Computed values

La2Pd6Al (R-3m), (0001) surface, 11.6 Å film
functional: hybrid DFT (HSE06)
work function: 4.10 eV

trigonal Co$_{5}$Ni$_{3}$Ag$_{2}$ (P3m1, trigonal), Cd-for-Ag substitution (next to 6 Ag, 3 Co and 3 Ni), 12.5% Cd substitution
functional: TASK
density of states within about 0.4 eV of the Fermi level: 0.791 states/eV per atom
spin polarisation near the Fermi level: -65.66 %
net spin moment of the cell: 43.89 μB
largest spin moment on one atom: 1.937 μB